B3LYP-D4/C-PCM gives the intermediate in the aqueous oxidation of the Ge-H bond of GeH(GeH3)F-H (a cluster model of germanium) by peracetic acid (3 further explicit waters, etchant at 1 mol/L, multistep oxidation; at this point: adduct) a r(Ge–H_leaving) of 1.530 Å, an internuclear separation R(Ge–O) of the new bond of 2.435 Å and a new bond–leaving group bond angle of 81 deg.

r²SCAN predicts that Ti(Ga) in ZB GaAs (q = +1) has a ⟨q_Bader⟩ over 4 As atoms at 2.5 Å from the defect centre of -0.86 e and a ⟨q_Bader⟩ over 12 Ga atoms at 4.0 Å from the defect centre of 0.67 e.

detailed balance with unit sticking on r²SCAN+rVV10//rev-vdW-DF2 predicts that the adsorbed HBr species on the N-terminated (10-11) facet of ε-phase TaN (remark: the same calculation in rev-vdW-DF2 missed its lab check on binding energies) has a desorption rate constant at 200 °C, log10(k/s⁻¹) of 5.3, a desorption rate constant at 300 °C, log10(k/s⁻¹) of 6.9 and a desorption rate constant at 400 °C, log10(k/s⁻¹) of 8.0.

PBE0-D3(BJ) predicts that gaseous ZrCl4(NHMe2) has a shortest Zr-Cl distance, centre to ligand of 2.348 Å, a longest Zr–Cl coordination distance at the Zr center of 2.360 Å, a distance from the central Zr to the ligand N atom of 2.447 Å, an IAO partial charge of the central Zr atom of 1.28 e and a Bader charge of the central Zr atom of 2.42 e.

r²SCAN predicts that the 11 O atoms (those within 4 Å of the defect) at interstitial H (charge -1; as H on metal; nearest metals Zn at 1.7 Å, In at 1.9 Å, In at 2.6 Å, Zn at 2.7 Å and In at 3.0 Å) in amorphous In-Ga-Zn oxide (In:Ga:Zn = 2:1:1) (remark: not checked against measurements; a learned potential made the glass; usually not the lowest form at this charge; without the cell's charged background, about 0.2 eV higher per unit of positive charge) has an initial-state ⟨E_B(defect) − E_B(no defect)⟩ for the O 1s level of the same atoms of -0.15 eV.

r²SCAN predicts that the Σ93 (825)[11-2] symmetric tilt grain boundary in fcc Cu (remark: this method missed its lab check) has a grain boundary energy of 0.903 J/m2 and a ΔV/A of 0.25 Å.

RPBE//r²SCAN+rVV10 gives the reaction Ga-O-H* + Hf(NMe2)4 → Ga-O-Hf(NMe2)3* + HNMe2 (next cycle's ligand exchange; following O-H* + GaMe3 → O-GaMe2* + CH4 and then O-GaMe2* + H2O → O-GaMe(OH)* + CH4 and then O-GaMe(OH)* + H2O → O-Ga(OH)2* + CH4; the grafted Ga is bonded to one O and one OH of the surface) on α-cristobalite SiO2(101) terminated by 4.9 non-geminal single silanol groups per nm² (lateral cell area of 1.63 nm²) (remark: r2SCAN+rVV10 missed its lab check on barriers; a barrierless path may exist; a lower path may exist; other bonds change too) a barrier height with respect to the start of the path of 0.38 eV, a transition state energy with respect to the isolated reactants of -0.06 eV, a reverse activation barrier measured from the adsorbed final state of 0.83 eV and an energetic span δE, max(E_j − E_i) with state j after state i, desorption included of 0.54 eV.

LDA gives an antiparallel bilayer of InSe in AbbA BaaB stacking (stacking listed bottom to top, anions in uppercase) (remark: not checked against measurements) a computed band gap of 1.10 eV.

HSE06 on r²SCAN geometries predicts that an O atom (bonded to 1 In, 2 Ga and 1 Zn; 3.18 Å from the defect) at interstitial H (charge +1; as a hydroxyl; nearest metals In at 2.3 Å, Ga at 2.4 Å, In at 2.5 Å, Ga at 2.6 Å and Ga at 2.9 Å) in glassy InGaZnO4 (remark: such values missed their lab check; a learned potential made the glass) has a NQCC C_Q for ¹⁷O of 3.90 MHz.

LDA on r²SCAN+rVV10 geometries gives a free-standing (112) film of 6 cation layers cut from anatase (I41/amd) TiO2 (with 1 × (O replaced by 2 Cl) on each face per 29 Å² cell) (remark: not checked against measurements) a specific surface energy (mean of both faces, relative to the crystal and free HCl and H2O at 0 K) of 0.50 J/m2, an E_sub per substitution of 2 Cl for one O on the pristine slab, using HCl and producing H2O (negative when energetically favoured) of -1.078 eV and a magnitude of the vacuum-level step across the film of 0.00 eV.

CCSD(T)//ωB97X-D3(BJ) predicts that the gas-phase dissociative ionization e⁻ + SiH3(NHtBu) → SiH2(NHtBu)⁺ + H + 2 e⁻ (remark: not checked against measurements) has a thermodynamic energy threshold E_thr at 0 K of 10.01 eV.

ωB97M-V//ωB97X-D3(BJ) predicts that gaseous Ir(cod) (name: (1,5-cyclooctadiene)iridium) (remark: not checked against measurements) has a vertical IP of 5.90 eV, an adiabatic ionization energy (AIE) of 5.85 eV, an EA_v of 0.28 eV, an adiabatic electron affinity of 0.38 eV and a vertical photodetachment energy of the anion of 0.41 eV.

RPBE//rev-vdW-DF2 gives CH2CHCCH(ads) on IrAl(110) with Al/Ir termination (remark: the same calculation in rev-vdW-DF2 missed its lab check on binding energies) a harmonic free energy of adsorption at 10 Pa and 200 °C of -0.28 eV, a harmonic free energy of adsorption at 10 Pa and 300 °C of 0.03 eV and a harmonic free energy of adsorption at 10 Pa and 400 °C of 0.34 eV.

r²SCAN on r²SCAN+rVV10 geometries predicts that a C atom (bonded to 3 H and C; one of 6 alike) of gaseous bis(tert-butylamino)silane (SiH2(NHtBu)2) (free gas-phase molecule) has a ground-state Bader charge of C of -0.02 e, a final-state Bader charge of C, including the core-hole charge of -1.08 e and a max–min spread in initial-state C 1s chemical shifts among like atoms of 0.13 eV.

HSE06 on r²SCAN geometries predicts that β-Ga2O3:Tl (C2/m) with [Tl] = 3.2×10²¹ cm⁻³ (8.33% of the Ga sites) (ordered array of neutral impurities, 6 nearest-neighbor O, pure host's r2SCAN lattice, local symmetry C_s, spin-orbit coupling neglected) (remark: not checked against measurements) has an impurity scattering potential for electrons (rms matrix element times cell volume) at q = 0.87 Å⁻¹ and 1.74 eV from the conduction band edge of 120 eV Å³.

PBEsol ΔSCF on r²SCAN+rVV10 geometries predicts that an O atom (in CH4AlO; bonded to H and Al; accepting an H bond from O) of the adsorbed product of the step O-AlMe2* + H2O → O-AlMe(OH)* + CH4 (earlier: AlMe3 monomer binds at O-H and loses Me as CH4) on hydroxylated (0001) surface of α-Al2O3 with a bridging OH density of 15.3 nm⁻² (at a coverage of 0.73/nm²) (remark: its lab check passed, but had no case like this; the product may have lower forms) has an E_B(O 1s) (adsorbate-free surface E_vac = 0, calibrated to one experimental line) of 535.30 eV and an O 1s relative binding energy (substrate line set to zero) of 0.96 eV.

r²SCAN gives V_O with added F near the a-Al2O3/a-InGaZn4O7 interface (at a depth of 0.2 Å in amorphous InGaZn4O7 from interface 2) (remark: one site in one model; a lower structure may be missing; includes a wider rearrangement of the stack; not checked against measurements) a reaction energy of passivation with F2 as the atomic reservoir, E_F at midgap of amorphous InGaZn4O7 (negative if exothermic) of -4.48 eV and a passivation reaction energy at the midgap Fermi level of amorphous InGaZn4O7, HF consumed and 1/2 H2 formed (negative if exothermic) of -1.66 eV.

HSE06 on r²SCAN geometries gives an O atom (neighbours In at 2.10 Å (which has 6 O), Zn at 2.17 Å (5 O), In at 2.29 Å (5 O), In at 2.35 Å (4 O); 2.88 Å from the defect) at an O vacancy (charge +1; the missing O was bonded to 2 In and 2 Zn; nearest metals In at 2.3 Å, In at 2.3 Å, Zn at 2.7 Å, Zn at 3.1 Å and In at 3.7 Å) in a-In–Ga–Zn–O with cation ratio In:Ga:Zn = 2:1:2 (remark: not checked against measurements; a learned potential made the glass; it may ionize in a larger cell; this form is never the stable one in HSE06) a one-third of the trace of the ¹⁷O hyperfine tensor of -88.0 MHz, a smallest-magnitude ¹⁷O A-tensor principal component of -79.0 MHz, an intermediate-magnitude principal value of the ¹⁷O hyperfine tensor of -80.0 MHz and a ¹⁷O hyperfine principal value (largest in magnitude) of -106 MHz.

transition-state theory on HSE06-D3(BJ)//r²SCAN+rVV10 predicts that the reaction O-H* + Hf(MeCp)2Me(OMe) → O-Hf(MeCp)2(OMe)* + CH4 (Hf(MeCp)2Me(OMe) = methoxo(methyl)bis(methylcyclopentadienyl)hafnium) on amorphous MoO3 surface bearing 4.1 OH groups per square nanometer, a model of the native oxide on Mo metal (1.46 nm² surface unit cell, gas-phase pressure of 10 Pa) (remark: r2SCAN+rVV10 missed its lab check on sticking probabilities; a lower, reacted state exists; an electron probably moves on adsorption; an upper limit; from a constrained structure, not a true saddle; one patch of a glass that a learned potential made; with estimated vibrations) has a log10 of the forward rate constant from the adsorbed state (s⁻¹) at 250 °C of 1.7.

harmonic transition-state theory on RPBE//rev-vdW-DF2 predicts that the reaction SiIOC(CH3)(CHC(CH3)(O))* → acac* + SiI* on Si-terminated MnP-type RhSi(011) (axes b < a < c) (acac: acetylacetonate) has a log10 of the rate constant of the forward reaction in s⁻¹ at 200 °C of 3.5, a log10 of the rate constant of the forward reaction in s⁻¹ at 300 °C of 5.5, a log10 of the rate constant of the forward reaction in s⁻¹ at 400 °C of 6.8 and a log10 k_b (s⁻¹ per site, unit coverages) at 300 °C of 12.3.

r²SCAN+rVV10 gives the monatomic O adsorbate on a slab of Co(0001) with H filling every fcc hollow (coverage 1.19 per nm², reacted: OH (with H from the surface, on Co)) (remark: not checked against measurements; other products may be lower) an energy change on reactive adsorption of the gas-phase molecule (negative if exothermic) of -5.04 eV.

optB88-vdW//rev-vdW-DF2 gives AlClI* ⟶ AlCl* + I* at the Al-terminated (110) facet of γ-phase TiAl (remark: this method puts whole depositions too far uphill) a reaction energy for separately adsorbed reactants and products of 0.15 eV.

LDA on r²SCAN+rVV10 geometries gives a freestanding (100)-oriented nonpolar Pbcn Hf0.5Zr0.5O2 thin film with a thickness of 6 cation layers (2 H2O adsorbed on each side of the slab per 30 Å² cell, Hf and Zr on alternating planes, indexed to a 4.9 × 5.7 × 5.2 Å bulk cell) (remark: not checked against measurements) a relative energy (references: bulk monoclinic P21/c and free H2O, 0 K) of 81.5 meV per cation and an energy of the parent bulk crystal relative to the bulk monoclinic (P21/c) phase of 194.4 meV per cation.

r²SCAN+rVV10 predicts that the reaction Si-O + HCl → Si-Cl + H-O of one molecule with one Si-O bond in organosilicate glass (SiCOH) with one methyl group to each Si (modelled as Si22C22O33H66) (at one 1.65 Å bond picked for a low product, with the attacked Si bonded to 3 O and 1 C, and the leaving O to 2 Si at an angle of 128° to the bond, with the molecule beside it, before it reacts) (remark: the glass is a bond-switching model) has a Si···O separation of the attacked centre and the leaving atom of 1.65 Å, a distance between the attacked Si and the Cl of the molecule of 4.25 Å, an interatomic distance between the reacting molecule's Cl and the migrating H of 1.29 Å and an interatomic distance between the departing O and the migrating H of 4.86 Å.